{"compound": "the reaction Zn(acac)* → Zn* + acac* on Rh(111)", "system": "acac: acetylacetonate", "method": "rev-vdW-DF2", "r(Zn···O) of the scissile bond in the transition structure [Å]": 2.79, "abs(ν_imag) at the TS, rigid slab [1/cm]": 27, "q_Bader(ads) at the TS [e]": -0.42, "ΔZPE‡ (forward) [eV]": -0.05}